Calculated properties

When Br6 Li2 Np1 (P-31c) is calculated with r2SCAN+rVV10, the effective hole mass parallel to the ab plane is 14 m₀.
We ran r2SCAN meta-GGA on Ag1 As1 Li2 S4 (I-42m) and found that its effective hole mass parallel to the ab plane is 1.2 m₀ and its hole effective mass along c is 3.3 m₀.
We ran r2SCAN+rVV10 on Cs5 Np1 S6 (C2/m) and found that its hole eff. mass (7° from [10−1]) is 2.6 m₀, its hole eff. mass (4° from [101]) is 5.0 m₀ and its b-axis hole mass mh,b is 8.0 m₀.
When H7 Li3 Os1 (Cm) is calculated with r2SCAN meta-GGA, the m*h,a is 3.5 m₀ and the b-axis hole mass mh,b is 6.0 m₀.
When TlAg3S2 (Pbcn) is calculated with r2SCAN meta-GGA, the m*h,a is 0.55 m₀, the hole effective mass along c is 1.2 m₀ and the b-axis hole mass mh,b is 1.4 m₀.
We ran r2SCAN+U on Cr1 Li2 O2 (Immm) and found that its m*h,a is 1.8 m₀, its hole effective mass along c is 5.4 m₀ and its b-axis hole mass mh,b is 31 m₀.
We ran r2SCAN+U on U2AmO6 (P2) and found that its hole effective mass at 5° from the normal to the bc plane is 3.3 m₀, its b-axis hole mass mh,b is 4.3 m₀ and its hole eff. mass (5° from c) is 8.5 m₀.
When Fr2 O2 S2 U1 (C2/m) is calculated with r2SCAN+rVV10, the mh* (5° from a) is 1.8 m₀, the b-axis hole mass mh,b is 3.2 m₀ and the m* of holes at 5° from the normal to (001) is 9.2 m₀.